Computed values

Within r²SCAN, a (010) film of Al₂Si₂O₇ (about 12 Å thick (on the ordered crystal's own axes), with Ga for the outermost Al) is found to have an electron affinity of 3.04 eV.
The (100) surface of CaMnAsH (P4/nmm) (3.8 Å film) was studied in PBEsol, where its density of states within about 0.2 eV of the Fermi level equals 0.706 states/eV per atom, its spin polarisation near the Fermi level equals -48.62 % and its largest spin moment on one atom equals 2.990 μB.